{"formula": "bare Ru(0001)", "case": "reaction Ru(tmm)(CO)3 → Ru(tmm)(CO)2* + CO* (Ru(tmm)(CO)3 = tricarbonyl(trimethylenemethane)ruthenium) at a full inhibitor layer of 3-hexyne (bound by hexyne → C6H9* + ½ H2; 3.2 per nm²), less one molecule per cell,, 1.57 nm² cell", "xc": "r2SCAN+rVV10", "remark": "the inhibitors move aside, over an unknown barrier", "Bader charge of the reacting C atom at the transition state [e]": 0.72}
{"formula": "amorphous SiO2 film surface with an areal OH density of 4.1/nm²", "case": "reaction [C5H8N2]H* + RuO4 → [C5H8N2]ORuO2(OH)* at a full inhibitor layer of 1,3-dimethylimidazol-2-ylidene (bound by IMe + H* → C5H9N2*; 0.7 per nm²), 1.45 nm² cell", "xc": "r2SCAN+rVV10", "remark": "one patch of a glass that a learned potential made; the slab has a lower form", "Bader charge of the reacting C atom at the transition state [e]": 0.54, "Bader charge of the reacting H atom at the transition state [e]": 0.27}